Computed values

* 4-atom Mg cluster on single-layer hexagonal BN, lowest-energy flat-lying configuration: r2SCAN+rVV10 d_min(Mg-Mg) in the cluster 3.10 angstrom, d_min to surface B 3.61 angstrom, overall charge state of the cluster from Bader charge analysis 0.18 e, Hirshfeld-partitioned net spin moment on the supported cluster 0.0 Bohr magnetons, metal–support adhesion energy of the whole cluster, with the free cluster held in its adsorbed shape (positive if bound) 0.58 eV
* reaction AlH3(N(CH3)3)* → AlH2(N(CH3)3)* + H* on Al-terminated RuAl(100) precovered with 3.1 (Cp) per nm², 1.61 nm² of surface per periodic cell: harmonic transition-state theory on r2SCAN+rVV10//rev-vdW-DF2 (remark: the same calculation in rev-vdW-DF2 missed its lab check on clean surfaces' barriers; may be too fast, as any rise to the separated fragments isn't counted) log10(kf/s⁻¹) at 200 °C 0.2, log10(kf/s⁻¹) at 300 °C 2.6, log10(kf/s⁻¹) at 400 °C 4.3, log10 of the reactive sticking coefficient at 300 °C, neglecting site blocking by the layer -4.8
* unsupported ultrathin film of rutile-phase SnO2 (P42/mnm) consisting of 6 cation planes parallel to (110), bare 2×1 supercell of 43 Å² with 1 Ti substituting for Sn, dopants in cation layer 2 from the surface: one-shot HSE06 on r2SCAN+rVV10 orbitals and geometries (remark: not checked against measurements) solution energy (taking up rutile TiO2 and giving off rutile SnO2) 0.296 eV per Ti
* gaseous Cu(CH3NC(CH2)NCH3): ωB97M-V//ωB97X-D3(BJ) ground-state spin multiplicity (2S+1) 2
* CuAu-I ordered InGaAs2 in P-4m2, As_{Ga} center, N↑ − N↓ equivalent to 1 μB at q = +1 and 0 μB at q = 0: DFT-r2SCAN (remark: one charge would lose its carrier to a band; such values missed their lab check) Franck–Condon relaxation energy in charge state +1 after a vertical transition from charge state 0 0.11 eV, Huang–Rhys factor in charge state +1, starting from the geometry of charge state 0 7.5, effective phonon frequency ħΩ for charge state +1 in the +1/0 configuration coordinate diagram 14 meV, Franck–Condon relaxation energy in charge state 0 after a vertical transition from charge state +1 0.11 eV, Huang–Rhys factor in charge state 0, starting from the geometry of charge state +1 7.3, effective phonon frequency ħΩ for charge state 0 in the +1/0 configuration coordinate diagram 14 meV
* silver at the coincidence-lattice interface between Mo(110) and bcc Ta(110), Γ = 1/0.63 atoms/nm², 9:8 interface supercell, twisted by 19.5°, Ta lattice strained 1.1% and 1.1%: DFT-PBEsol (remark: the same calculation in r2SCAN missed its lab check; an idealized interface, with no sites tried inside the Ta; an atom of the conductor has entered the other material) Rice-Wang strengthening energy per solute atom (positive = strengthening, negative = embrittling), solute remaining on the Ta surface -2.68 eV
* non-crystalline Ga-Zn oxide of metal composition Ga:Zn = 1:5, O atom (bonded to 1 Ga and 3 Zn; 3.10 Å from the defect) at interstitial H (charge -1; as H on metal; nearest metals Zn at 1.7 Å, Zn at 1.7 Å, Ga at 2.9 Å, Zn at 3.2 Å and Zn at 3.2 Å): LAK on r2SCAN geometries (remark: such values missed their lab check; a learned potential made the glass; usually not the lowest form at this charge) ¹⁷O C_Q 0.86 MHz
* protonolysis reaction WF6(g) + HBr(g) → WBrF5(g) + HF(g): ωB97M-V//ωB97X-D3(BJ) quantum tunnelling correction factor at 100 °C from the Eckart model for the highest transition state 1.3, quantum tunnelling correction factor at 200 °C from the Eckart model for the highest transition state 1.2, quantum tunnelling correction factor at 300 °C from the Eckart model for the highest transition state 1.1, quantum tunnelling correction factor at 400 °C from the Eckart model for the highest transition state 1.1
* HZO (HfZrO4) in Pc, Al_{Hf}–H_{i} pair, polar orthorhombic phase, Hf and Zr in alternate (001) planes, charge -1, spin 1/2, about C1 symmetry, nucleus: H with 1 O at 0.98 Å and 1 Zr at 2.46 Å, part of the defect, 3.0 Å from the atom with the most spin: PBEsol on HSE06 geometries (remark: this charge is never the stable one) isotropic ¹H HFCC a_iso 2.24 MHz, T(¹H) (A∥ = A_iso + 2T) 1.18 MHz, net unpaired spin inside the atomic Voronoi polyhedron 0.002 electrons
* amorphous oxide with a metal composition of In:Ga:Zn = 1:4:1, O atom (bonded to 3 Ga; to 3 Ga and 1 Zn without the defect; 2.40 Å from the defect) at an O vacancy (charge +2; the missing O was bonded to 3 Ga; nearest metals Ga at 1.6 Å, Ga at 2.3 Å, Ga at 3.0 Å, Ga at 3.2 Å and Ga at 3.3 Å): HSE06 on r2SCAN geometries (remark: such values missed their lab check; a learned potential made the glass; includes a lasting rearrangement of the glass) ¹⁷O C_Q 6.13 MHz
* non-crystalline In-Ga oxide of metal composition In:Ga = 1:5, O atom (bonded to 3 In and 1 Ga; 3.71 Å from the defect) at an O vacancy with one H 2.8 Å away (charge -1; as H on metal; the missing O was bonded to 3 Ga; the metals nearest to the vacant site are Ga at 1.5 Å, Ga at 1.7 Å, Ga at 2.2 Å, Ga at 3.2 Å and Ga at 3.3 Å): LAK on r2SCAN geometries (remark: such values missed their lab check; a learned potential made the glass; metals trap two of the electrons, and in HSE06 such forms are almost never as stable as charge +1) ¹⁷O C_Q 2.97 MHz
* the third transition state in the aqueous cleavage of the Si-O bond of Si(OH)3-OSi(OH)3 (a cluster model of SiO2) by HF, 6 further explicit waters, etchant at 1 mol/L, associative path; at this point: Si-O breaks: ωB97M-V/SMD//B3LYP-D4 WBI of the Si–O bond to the leaving group 0.21, intrinsic atomic orbital partial charge on the central silicon atom 1.96 e, leaving-oxygen IAO charge -0.88 e
* polar orthorhombic (Pca21) Hf0.75Zr0.25O2 with Si on 6.25% of the cation sites, stress-free, one quasi-random Hf23Zr7Si2O64 cell, single domain, axis 1 the long one and 3 along the polarization as counted from fluorite: DFT-HSE06 (remark: not checked against measurements) elastic stiffness C11 205 GPa, elastic stiffness C22 386 GPa, elastic stiffness C33 352 GPa, elastic stiffness C23 126 GPa, elastic stiffness C13 26 GPa, elastic stiffness C12 98 GPa
* PH3(ads) → PH2(ads) + H(ads) on Si-terminated Mo5Si3(110): r2SCAN+rVV10//rev-vdW-DF2 (remark: the same calculation in rev-vdW-DF2 missed its lab check) activation barrier relative to the adsorbed reactant 0.04 eV, ETS relative to the gas-phase reactant -1.52 eV
* H/Si(001)-(2×1) with one subsurface P atom under the active site, reaction GeH4(g) + H* → GeH3* + H2(g) (exchange with a surface group; the molecule's Ge atom gives one of its own H atoms to the leaving group, and takes the surface's) at a surface Si atom, cell cross-section 2.36 nm² parallel to the surface: transition-state theory on rev-vdW-DF2//r2SCAN+rVV10 (remark: not checked against measurements) decadic logarithm of the rate per available site in 1/s, from the gas phase over the barrier, at 1 Torr and 400 °C -8.1, decadic logarithm of the rate per available site in 1/s, from the gas phase over the barrier, at 1 Torr and 600 °C -5.0, decadic logarithm of the rate per available site in 1/s, from the gas phase over the barrier, at 1 Torr and 800 °C -3.0, decadic logarithm of the rate per available site in 1/s, from the gas phase over the barrier, at 1 Torr and 1000 °C -1.6
* single In adatom at a square-microfacet (A-type) step on the Pd(111) surface: r2SCAN+rVV10 (remark: this method missed its lab check on barriers; the slab's magnetism may be an artefact) hopping activation energy on the upper side of the step, on the terrace 0.093 eV, hopping activation energy along the base of the step 0.314 eV, hopping barrier for interlayer transport down the step, measured from the upper-edge site 0.394 eV, excess energy of the hop-down transition state over the terrace-hop transition state 0.402 eV, push-out barrier for step descent, from the upper edge 0.423 eV, EES (exchange), descent saddle relative to terrace saddle 0.430 eV
* amorphous InGaZnO4 slab bearing 6.9 OH per square nanometer of surface, band of the O-H stretch of OH bonded to Ga (one mode per cell) at the reacting site before the step O-H* + AlMe3 → O-AlMe2* + CH4, cell covering 1.2 square nanometres: DFT-PBEsol (remark: not checked against measurements; one small patch, and a learned potential made the glass) infrared band strength per cell for out-of-plane polarisation 12 km/mol
* Al(CH3)3F* + MoF5* → Al(CH3)2F* + Mo(CH3)F5* on Mo(111): r2SCAN+rVV10//rev-vdW-DF2 (remark: this method puts whole depositions too far uphill) reaction energy E_rxn, non-interacting separate adsorbates -0.89 eV
* interstitial H near the interface of amorphous Al2O3 on ZnO(11-20), 2.7 Å into the amorphous Al2O3 from interface 1, bonded to 1 O at charge +1, bonded to 2 Al at charge -1, Fermi level at the VBM of ZnO, against H2 molecules: HISS (remark: one site in one model; not converged with the cell's size; not checked against measurements) formation energy of the defect with charge q = +1 -4.25 eV, formation energy of the defect with charge q = 0 2.74 eV
* orthorhombic Pca2₁ ZrO2, (011) film, +2% biaxial strain, lowest-barrier unconstrained switching path found, 32 f.u.: r2SCAN+rVV10 transition-state cell volume normalized per cation site 34.44 Å³, calculated E_gap (at the transition state) 4.35 eV
* MoCl4 adsorbed on Si-terminated Mo3Si(110) precovered with 7.4 CH3 per nm², 1.35 nm² cell: rev-vdW-DF2 (remark: this method missed its lab check on clean surfaces; it may split as it lands; the layer has a lower arrangement that the search missed; it binds differently on the clean surface) ΔΔE_ads vs. clean surface (positive = weaker binding) 2.93 eV
* monoclinic hafnium oxide, F_{O}–Ti_{Hf} pair, 3-coordinate O site, mean O–Hf bond length 2.08 Å, spin-only moments 1 μB (charge 0) and 2 μB (charge -1): DD-r2SCAN + one-dimensional multiphonon theory with HSE06 coupling (remark: from an extrapolated curve; such values missed their lab check badly, and real capture can be far faster) σn(T = 300 K) for direct multiphonon capture of an electron at a defect of charge 0 1.1e-14 cm²
* gallium at the [1-10] tilt Σ11 (113) symmetric coincidence-site-lattice grain boundary in FCC Al, one segregated atom for every 0.93 nm² of boundary: DFT-r2SCAN (remark: not checked against measurements) free surface segregation energy E_seg (bulk Al substitutional reference, most stable site on either fracture surface, exothermic negative) -0.46 eV
* surface reaction CH3CH2I(ads) → CH3CHI(ads) + H(ads) on Cp-covered Rh(111) (1.9 Cp nm⁻²), 1.57 nm² of surface per periodic cell: r2SCAN+rVV10//rev-vdW-DF2 (remark: the same calculation in rev-vdW-DF2 missed its lab check on clean surfaces' barriers; only an estimate, as no saddle converged; the slab's lower magnetic state isn't used; a reactant or product has no intact minimum; further bonds break past the saddle) activation barrier relative to the adsorbed reactant 0.30 eV
* α-cristobalite SiO2(101) with a surface NH2 density of 4.9 nm⁻², etch step (*O)3SiF + HCl(g) → (*O)2SiClF + *OH (HCl breaking the Si-O back bond), computational cell spanning 1.63 nm² in the surface plane: transition-state theory on RPBE//r2SCAN+rVV10 (remark: r2SCAN+rVV10 missed its lab check on barriers; the surface is metastable, as it has a lower form) log base 10 of the number of barrier crossings per second per open site from the gas at 25 °C and 1 Torr -24.7, log base 10 of the number of barrier crossings per second per open site from the gas at 250 °C and 1 Torr -13.2, log base 10 of the number of barrier crossings per second per open site from the gas at 600 °C and 1 Torr -6.9
* AlH2* → AlH* + H* step on Al-terminated D0₂₃-ZrAl3(110): optB88-vdW//rev-vdW-DF2 (remark: the same calculation in rev-vdW-DF2 missed its lab check) activation barrier relative to the adsorbed reactant 0.27 eV
* amorphous Ga-Zn oxide (Ga:Zn = 2:1), O atom (bonded to 2 Ga and 1 Zn; 3.12 Å from the defect) at an O vacancy (charge 0; the missing O was bonded to 2 Ga and 1 Zn; nearest metals Ga at 1.4 Å, Ga at 1.7 Å, Zn at 2.1 Å, Ga at 3.5 Å and Ga at 3.8 Å): DFT-r2SCAN (remark: not checked against measurements; a learned potential made the glass; with the core hole its sign may differ) O 1s binding energy shift without final-state effects, relative to the O average in the defect-free film 0.17 eV, O 1s binding energy shift in the initial-state approximation, relative to the same atom without the defect -0.11 eV
* non-crystalline Ga-Zn oxide of metal composition Ga:Zn = 5:1, O atom (neighbours Ga at 1.91 Å (which has 4 O), Ga at 1.93 Å (4 O), Ga at 2.00 Å (4 O); 2.1 Å from the defect) at an O vacancy (charge +2; the missing O was bonded to 3 Ga; nearest metals Ga at 1.9 Å, Ga at 2.8 Å, Ga at 2.9 Å, Ga at 3.1 Å and Ga at 3.6 Å), convolved with a 1 eV broadening function, energies calibrated on the observed peak of ZnO: LAK with a full core hole on r2SCAN geometries (remark: not checked against measurements; a learned potential made the glass; includes a lasting rearrangement of the glass) O K-edge absorption cross section at the 1st of 2 peaks 1.70 Mb, X-ray absorption cross-section σ at the 2nd of 2 O K-edge peaks 0.58 Mb
* Si2H6 on the CO-modified NiSi2(111) slab (silicon termination, initial CO surface density 7.8 per nm²), 1.15 nm² of surface per periodic cell: rev-vdW-DF2 (remark: the surface itself rearranges; the layer rearranges into a lower form than its reference; the layer has a lower arrangement that the search missed; the layer is metastable) net Bader charge of the adsorbate 0.04 e, work function shift upon adsorption -0.20 eV, highest harmonic wavenumber of the adsorbate 2183 cm-1
* gaseous Si2HCl5, name: pentachlorodisilane: G0W0@ωB97X-D3(BJ)//ωB97X-D3(BJ) negative of the energy of occupied level 7 relative to vacuum, counted from the highest, degenerate levels grouped 14.6 eV, negative of the energy of occupied level 8 relative to vacuum, counted from the highest, degenerate levels grouped 15.0 eV, negative of the energy of occupied level 9 relative to vacuum, counted from the highest, degenerate levels grouped 17.5 eV, negative of the energy of occupied level 10 relative to vacuum, counted from the highest, degenerate levels grouped 18.9 eV
* Ru-Ti compound RuTi in Pm-3m, Os diffusing by the vacancy mechanism, substituting for Ru, as a complex with a vacant Ru site: RPBE on r2SCAN geometries (remark: not checked against measurements) binding energy of the solute–vacancy pair (positive values mean binding) 0.05 eV
* 4H-SiC in P63mc, B on Si's site next to Mg on Si's site, on the quasi-cubic site of Si and the quasi-cubic site of Si, net spin 1 μB at charge -2 and 0 μB at charge -3, in a metastable form at charge -3: DD-r2SCAN (remark: the pair isn't bound at some charges) triple acceptor level (2-/3-) above Ev 2.30 eV, triple acceptor level (2-/3-) below Ec 1.20 eV